First-principles data

TaTiCo5Ru (space group Pmm2) by r²SCAN+rVV10 -> electronic density of states near the Fermi level (within about 0.4 eV) 1.233 states/eV per atom
Sc7TaPt2Pd4Zn2 (space group R3m), far pair by r²SCAN+D3(BJ) -> electronic density of states near the Fermi level (within about 0.4 eV) 0.674 states/eV per atom